Calculated properties

We ran r2SCAN meta-GGA on novgorodovaite (CaCH₂O₃Cl) (biaxial ε∥ = -1.5%, (001) plane) and found that its energy relative to the unstrained cell is 2.915 meV/atom and its mean in-plane stress, positive in tension is -2.389 GPa. We ran GGA-PBEsol on Ge₂NiRu (P2₁) (biaxial ε∥ = -1.6%, (010) plane) and found that its energy relative to the unstrained cell is 5.926 meV/atom and its mean in-plane stress, positive in tension is -4.363 GPa. We ran LAK on As₃GaIn₃P (Pmm2) (-1.5% [100] uniaxial strain) and found that its energy relative to the unstrained cell is 1.871 meV/atom and its uniaxial stress, positive in tension is -1.386 GPa. When CHfMoN (P3m1) (biaxial ε∥ = +1.5%, (0001) plane) is calculated with PET-OMat-S (machine-learned potential), the energy relative to the unstrained cell is 7.693 meV/atom and the mean in-plane stress, positive in tension is 7.154 GPa. When ordered Si₀.₅Ge₂.₅N₄ (Cc) (biaxial ε∥ = -1.6%, (001) plane) is calculated with r2SCAN meta-GGA, the energy relative to the unstrained cell is 7.606 meV/atom and the mean in-plane stress, positive in tension is -6.415 GPa. When GeO₈SiSn₂ (I4̄) (+1.5% biaxial strain parallel to (100), zero out-of-plane strain) is calculated with GGA-PBEsol, the energy relative to the unstrained cell is 5.076 meV/atom and the mean in-plane stress, positive in tension is 5.678 GPa. When Li₂O₇P₂Pd (Imma) (+2.25% [100] uniaxial strain, lateral dimensions fixed) is calculated with PET-OMAD-S (machine-learned potential), the energy relative to the unstrained cell is 0.728 meV/atom and the uniaxial stress, positive in tension is 0.779 GPa. When SSe₈TeZn₁₀ (Cm) (biaxial ε∥ = -3%, (001) plane) is calculated with Stillinger-Weber (force field), the energy relative to the unstrained cell is 16.58 meV/atom and the mean in-plane stress, positive in tension is -3.984 GPa. We ran GGA-PBEsol on GeO₆Si₂ (C222) (-0.5% [100] uniaxial strain) and found that its energy relative to the unstrained cell is 0.120 meV/atom and its uniaxial stress, positive in tension is -0.584 GPa. When GaAl3As4 (Amm2) (+3% uniaxial strain along [100]) is calculated with r2SCAN+D3(BJ)-ATM, the energy relative to the unstrained cell is 7.236 meV/atom and the uniaxial stress, positive in tension is 3.378 GPa. When AlGaIn₂N₄ (P3m1) (+1.6% [112̄0] uniaxial strain) is calculated with GFN1-xTB (tight binding), the energy relative to the unstrained cell is 0.981 meV/atom and the uniaxial stress, positive in tension is 1.571 GPa. We ran r2SCAN meta-GGA on ordered AlAs₀.₅Sb₀.₅ (P4̄m2) (biaxial ε∥ = +1%, (001) plane) and found that its energy relative to the unstrained cell is 1.626 meV/atom and its mean in-plane stress, positive in tension is 0.995 GPa. We ran rev-vdW-DF2 on alpha-tin(II) selenide (+2.25% [010] uniaxial strain, lateral dimensions fixed) and found that its energy relative to the unstrained cell is 2.472 meV/atom and its uniaxial stress, positive in tension is 1.516 GPa. We ran EDIP (force field) on 14H-silicon carbide (-1.6% [11̄00] uniaxial strain) and found that its energy relative to the unstrained cell is 3.240 meV/atom and its uniaxial stress, positive in tension is -6.267 GPa. We ran SevenNet-l3i5 (machine-learned potential) on O₆Pb₂SnTi (Pmm2) ([010]–[001] shear strain: +3.6%) and found that its energy relative to the unstrained cell is 2.455 meV/atom and its shear stress is 1.736 GPa. We ran MACE-MPA-0 (machine-learned potential) on AlMgO₄Sc (R3m) (biaxial ε∥ = +1%, (0001) plane) and found that its energy relative to the unstrained cell is 2.051 meV/atom and its mean in-plane stress, positive in tension is 2.909 GPa. We ran PET-OMAD-S (machine-learned potential) on ordered Ge₀.₇₅Si₀.₂₅ (P3m1) ([11̄00]–[0001] shear strain: +3.6%) and found that its energy relative to the unstrained cell is 3.526 meV/atom and its shear stress is 1.412 GPa. We ran PET-MAD-S 1.6 (machine-learned potential) on ReO3-type aluminum trifluoride (biaxial ε∥ = -2%, (001) plane) and found that its energy relative to the unstrained cell is 10.57 meV/atom and its mean in-plane stress, positive in tension is -7.641 GPa. We ran PET-MAD-S 1.6 (machine-learned potential) on CN₃Nb₂Ta₂ (Cm) (+3% [100] uniaxial strain, lateral dimensions fixed) and found that its energy relative to the unstrained cell is 11.87 meV/atom and its uniaxial stress, positive in tension is 11.10 GPa. When CdMnSe2 (R-3m) (+1.2% biaxial strain in the (0001) plane) is calculated with MACE-MPA-0 (machine-learned potential), the energy relative to the unstrained cell is 1.924 meV/atom and the mean in-plane stress, positive in tension is 1.154 GPa. When ordered Si₀.₃₇₅Ge₀.₆₂₅ (P4̄3m) (biaxial ε∥ = +0.5%, (001) plane) is calculated with CHGNet 0.3.0 (machine-learned potential), the energy relative to the unstrained cell is 0.055 meV/atom and the mean in-plane stress, positive in tension is 0.048 GPa. We ran GGA-PBEsol on Cu₂Sn₂Th (P4/nmm) (biaxial ε∥ = +1%, (001) plane) and found that its energy relative to the unstrained cell is 1.245 meV/atom and its mean in-plane stress, positive in tension is 0.841 GPa. We ran rigid-ion Morse (force field) on ordered Ge₀.₇₅Si₀.₂₅O₂ (R3̄) (-0.8% [11̄00] uniaxial strain) and found that its energy relative to the unstrained cell is 0.573 meV/atom and its uniaxial stress, positive in tension is -2.760 GPa. When FeNi₂Pt (P6̄m2) (+1.2% [11̄00] uniaxial strain) is calculated with MACE-MPA-0 (machine-learned potential), the energy relative to the unstrained cell is 0.996 meV/atom and the uniaxial stress, positive in tension is 2.146 GPa. We ran CHGNet 0.3.0 (machine-learned potential) on B2 RuAl (Pm-3m) (-3% biaxial strain in the (001) plane) and found that its energy relative to the unstrained cell is 17.27 meV/atom and its mean in-plane stress, positive in tension is -6.840 GPa. When CuAu-ordered Al₀.₅Ga₀.₅N (biaxial ε∥ = +1%, (001) plane) is calculated with GGA-PBEsol, the energy relative to the unstrained cell is 1.760 meV/atom and the mean in-plane stress, positive in tension is 2.535 GPa. When wurtzite InN (P63mc) (+1.5% biaxial strain in the (0001) plane, other dimensions held) is calculated with GGA-PBE, the energy relative to the unstrained cell is 6.357 meV/atom and the mean in-plane stress, positive in tension is 4.095 GPa. When an atomically thin sheet of Hf₂S₈SnTi (biaxially strained in plane by +0.8%) is calculated with SevenNet-0 (machine-learned potential), the energy relative to the unstrained cell is 1.104 meV/atom and the mean in-plane stress, positive in tension is 0.579 N/m. When ordered Hg₀.₅Zn₀.₅S (P3m1) (biaxial ε∥ = +1%, (112̄0) plane) is calculated with Stillinger-Weber (force field), the energy relative to the unstrained cell is 1.711 meV/atom and the mean in-plane stress, positive in tension is 1.209 GPa. We ran MACE-MPA-0 (machine-learned potential) on Mg4MnO5 (I4/mmm) (-1% biaxial strain in the (001) plane) and found that its energy relative to the unstrained cell is 1.652 meV/atom and its mean in-plane stress, positive in tension is -2.678 GPa. We ran GGA-PBEsol on Ge₂Se₃Sn (Cm) ([001]–[010] shear strain: +1.5%) and found that its energy relative to the unstrained cell is 0.100 meV/atom and its shear stress is 0.104 GPa. We ran DFT-LDA on ZrTiSi4 (F222) (+0.8% biaxial strain in the (001) plane) (remark: doubtful) and found that its energy relative to the unstrained cell is 2.055 meV/atom.